According to DD-r2SCAN, vanadium (V, which isn't a vacancy) on Si's site next to a vacancy of C in 4H-SiC (space group P63mc) (on the hexagonal site of C and the hexagonal site of Si, net spin 1 μB at charge +2 and 2 μB at charge +1, in a metastable form at charge +2) has a charge-state transition level (+2/+1) referenced to the VBM of 0.20 eV and a charge-state transition level (+2/+1) under the CBM of 3.30 eV.
At the r2SCAN on r2SCAN+rVV10 geometries level, a surface Mo atom (bonded to 10 Mo, and to N of the adsorbate; 0.1 Å above the adsorbate-free surface's top heavy atom) beside intact adsorbed SiH2(NMe2)2 on adsorbate-free Mo (110) facet (adsorbate coverage of 0.89 per nm²) shows a Bader effective charge of molybdenum in the ground state of 0.27 e and a QTAIM charge of Mo in the presence of the core hole, including the hole's charge of -0.19 e.
According to DFT (r2SCAN), a Mg–H defect pair (Mg_Hf–H_i) in HfZrO4 (space group Pc) (overall spin moment 1 μB when the defect charge is 0, 0 μB when it is -1, metastable arrangement when it is -1) (remark: one charge is never the lowest (negative U); the host also self-traps holes; such energies were too low in their lab check) has an E_abs for hole photoemission to the valence band from q = 0 (vertical) of 1.48 eV.
At the optB88-vdW//rev-vdW-DF2 level, the step Ir(CH2CHCH2)3* + O* → Ir(CH2CHCH2)2(CH2CHCH)* + OH* on Ir(211) with a preadsorbed O coverage of 7.7 nm⁻² (surface cell area 1.82 nm²) (remark: the same calculation in rev-vdW-DF2 missed its lab check on clean surfaces' barriers; a lower path, on which other bonds change too, may exist) shows an activation energy relative to the separately adsorbed reactants of 1.55 eV.
According to rev-vdW-DF2, an ordered monolayer of the silanetriol C12H28O3Si (O-H* + R-Si(OH)3 → O-Si(OH)2R* + H2O, R = dodecyl) on Si(111), with one OH on each top Si atom (3.91 molecules/nm², 2 per cell) (remark: this kind of calculation missed its lab check; such changes were mostly too negative; the silanes aren't cross-linked) has a ΔWF upon coating (vacuum-level offset, band bending not included) of 0.62 eV.
According to DFT (r2SCAN), an In atom (bonded to 5 O; 3.96 Å from the defect) at an O vacancy with one H 2.4 Å away (charge -1; as H on metal; the missing O was bonded to 2 In and 2 Zn; the metals nearest to the vacant site are In at 1.8 Å, Zn at 2.2 Å, In at 2.4 Å, Zn at 2.4 Å and Zn at 3.5 Å) in amorphous indium zinc oxide with an atomic In:Zn ratio of 1:2 (remark: such values missed their lab check, which had only other elements; a learned potential made the glass; it may ionize in a larger cell; metals trap two of the electrons, and in HSE06 such forms are almost never as stable as charge +1) has a C_Q(¹¹⁵In) of 282 MHz and an electric field gradient asymmetry parameter of 0.21.
According to DD-PBE0 on HSE06 geometries, a Mg–Na defect pair (Mg_Si–Na_i) in low quartz (SiO2) (charge 0, spin 1/2, about C1 symmetry, nucleus: Mg with 4 O at 1.82 to 1.97 Å, part of the defect, 1.97 Å from the atom with the most spin) (remark: the isotropic part lacks core polarization) has an A_iso(²⁵Mg) of 4.34 MHz and an axial component b of the ²⁵Mg hyperfine tensor (A∥ = A_iso + 2b) of 0.13 MHz.
At the harmonic transition-state theory on optB88-vdW//rev-vdW-DF2 level, the reaction Ru(CH3)Cp(CO)2* → Ru(cyclo[CCHCHCHCH])(CH3)(CO)2* + H* on Ru(0001) precovered with 10.1 O per nm² (surface cell area 1.59 nm²) (remark: the same calculation in rev-vdW-DF2 missed its lab check on clean surfaces' barriers; may be too fast, as any rise to the separated fragments isn't counted) shows a base-10 logarithm of the forward reaction rate constant in s⁻¹ at 200 °C of 4.0, a base-10 logarithm of the forward reaction rate constant in s⁻¹ at 300 °C of 6.0 and a base-10 logarithm of the forward reaction rate constant in s⁻¹ at 400 °C of 7.4.
According to ωB97M-V/SMD//B3LYP-D4, Si–Sn bond cleavage in SiH2(OH)-SnH3 (a cluster model of SiGeSn) by F⁻ in aqueous solution (3 added explicit waters, c(etchant) = 1 mol/L, along the associative path) (remark: this method missed its lab check; no saddle was found, so a constrained structure stands in for it; in ωB97M-V/SMD it lies below a neighboring minimum, so is no barrier from that side) has a Gibbs free energy of TS2 (Si–Sn bond cleavage) relative to the separated reactants at 25 °C of 26.4 kJ/mol.
According to RPBE//r2SCAN+rVV10, the ligand transfer F* + SOCl2 → Cl* + SOFCl, which hands Cl to a top Ga atom (originally bonded to 5 F) on GaF3(01-12) surface at its five-coordinated site (2.01 nm² surface cell) (remark: not checked against measurements) has an adsorption energy E_ads prior to reaction, with negative values for exothermic adsorption of -0.14 eV and a reaction energy to the adsorbed products, referenced to the separated reactants, excluding desorption of 0.73 eV.
According to transition-state theory on RPBE with r2SCAN+rVV10's prefactor, an isolated Ni adatom on Au(111) under 1.5% biaxial tensile strain (remark: not checked against measurements; the prefactor is assumed, and may be tenfold off) has a kex per path, adatom ↔ surface atom (T = 25 °C) of 300000 s⁻¹, a kex per path, adatom ↔ surface atom (T = 100 °C) of 7.9e+06 s⁻¹, a kex per path, adatom ↔ surface atom (T = 250 °C) of 3.3e+08 s⁻¹ and a kex per path, adatom ↔ surface atom (T = 400 °C) of 2.6e+09 s⁻¹.
According to hybrid DFT (HSE06), a near-interface Ge dangling bond (back-bonds to 2 Ge, 1 O) with its Ge replaced by B, GeO2 on Ge(001) (d_int = 0.8 Å (in Ge, from interface #1)) (remark: one site in one model; shallow levels aren't counted) has a stable defect charge state q from VBM to CBM of Ge of 0.00 e.
At the HSE06 at r2SCAN's lattice level, a B–Ca defect pair (BAl–CaAl) in wurtzite AlN (charge -1, Cs symmetry, local vibrational mode: the 2nd highest of 3) (remark: may lie within the host's longitudinal optical band) shows a harmonic frequency ω of 935 cm^-1.
According to hybrid DFT (HSE06), C on Ga's site with added H near the interface of Si3N4 on the polar faces of GaN (0.5 Å deep in GaN, interface 1, Ga-face (0001) GaN/Si3N4) (remark: one site in one model; includes a wider rearrangement of the stack; not checked against measurements) has a binding energy of H relative to a free H atom (positive if bound), charge state +1 before and after binding of 2.65 eV, a binding energy of H relative to a free H atom (positive if bound), charge state 0 before and after binding of 3.74 eV, a binding energy of H relative to a free H atom (positive if bound), charge state -1 before and after binding of 2.91 eV, a binding energy of H relative to a free H atom (positive if bound), charge state -2 before and after binding of 3.47 eV and a binding energy with respect to free atomic hydrogen for a Fermi level at the GaN conduction-band edge (positive means favourable) of 3.19 eV.
According to hybrid DFT (HSE06), Lu on Hf's site next to interstitial Cu in monoclinic HfO2 (space group P21/c) (in its lowest form at each charge) (remark: the supercell may bias an open shell's anisotropy; not checked against measurements) has a slope of defect formation energy vs. (001) biaxial tensile strain, charge state +1, Fermi level at VBM of -216 meV/% and a strain sensitivity of the charged-state formation energy at the VBM, q = +1, uniaxial tensile stress along [100], signed per unit tensile strain of -99 meV/%.
According to optB86b-vdW on r2SCAN geometries, vacancy-mediated Sb diffusion in Ti2N (space group P42/mnm) (substitutional on the Ti site, paired with V_Ti) (remark: the same calculation in r2SCAN missed its lab check; may not be converged with the cell's size) has an extrinsic diffusion activation energy (fixed vacancy concentration) of 0.24 eV.